DFT results

Calculations on a substitutional Hf impurity at the Al site neighboring an O monovacancy in alpha-Al<sub>2</sub>O<sub>3</sub> (space group R-3c) (charge 0, spin 1/2, about C1 symmetry, nucleus: Al with 5 O at 1.85 to 2.00 Å, 3.15 Å from the atom with the most spin) with DD-PBE0 on HSE06 geometries yield a ²⁷Al quadrupolar coupling constant of 1.95 MHz and an atomic spin population (Voronoi partitioning) of -0.024 electrons.
Calculations on a substitutional Fe impurity at the Al site in AlN (charge -1, spin 2, about Cs symmetry, nucleus: Al with 4 N at 1.84 to 1.91 Å, 3.1 Å from the atom with the most spin, mean of 2 alike) with r2SCAN on HSE06 geometries yield a ²⁷Al quadrupolar coupling constant of -4.16 MHz and an atomic spin population (Voronoi partitioning) of 0.010 electrons.
With DD-PBE0 on HSE06 geometries, we obtain for Al on Zr's site next to W on Hf's site in HfZrO4 (space group Pc) (polar orthorhombic phase, Hf and Zr in alternate (001) planes, charge 0, spin 1/2, about C1 symmetry, nucleus: Al with 5 O at 1.81 to 2.06 Å, part of the defect, 3.86 Å from the atom with the most spin) a ²⁷Al quadrupolar coupling constant of 6.90 MHz and an atomic spin population (Voronoi partitioning) of 0.000 electrons.
Calculations on Al on Zr's site next to interstitial H in monoclinic ZrO2 (space group P21/c) (charge +1, spin 1/2, about C1 symmetry, nucleus: Al with 6 O at 1.88 to 2.17 Å, part of the defect, 2.95 Å from the atom with the most spin) with HSE06 hybrid DFT (remark: a lower, rearranged state exists) yield a ²⁷Al quadrupolar coupling constant of 6.95 MHz, an EFG asymmetry parameter η of 0.24, an atomic spin population (Voronoi partitioning) of -0.003 electrons, a N<sub>p</sub>↑ − N<sub>p</sub>↓ in the atom's PAW sphere of -0.001 electrons and an atomic d spin population ρ<sub>d</sub> (PAW sphere) of -0.001 electrons.
With HSE06 hybrid DFT, we obtain for Al on B's site next to Be on B's site in h-BN (space group P63/mmc) (at the measured lattice, charge 0, spin 1/2, about C1 symmetry, nucleus: Al with 4 N at 1.75 to 2.03 Å, part of the defect, 1.79 Å from the atom with the most spin) (remark: the sign means little, as η is near 1) a ²⁷Al quadrupolar coupling constant of -12.8 MHz and an EFG asymmetry parameter η of 0.98.
Calculations on a substitutional Al impurity at the La site neighboring a substitutional Zr impurity at the La site in A-type La<sub>2</sub>O<sub>3</sub> (charge 0, spin 1/2, about Cs symmetry, nucleus: Al with 4 O at 1.78 to 1.84 Å, 1 Zr at 3.12 Å and 2 La at 3.23 Å, part of the defect, 3.12 Å from the atom with the most spin) with r2SCAN on HSE06 geometries (remark: this charge is never the stable one) yield a ²⁷Al quadrupolar coupling constant of 9.60 MHz and an atomic spin population (Voronoi partitioning) of 0.009 electrons.
With PBEsol on HSE06 geometries, we obtain for a substitutional Al impurity at the Si site neighboring a substitutional Mg impurity at the Si site in β-Si<sub>3</sub>N<sub>4</sub> (charge 0, spin 1/2, about C1 symmetry, nucleus: Al with 4 N at 1.79 to 1.96 Å, part of the defect, 4.65 Å from the atom with the most spin) a ²⁷Al quadrupolar coupling constant of 9.80 MHz and an atomic spin population (Voronoi partitioning) of 0.000 electrons.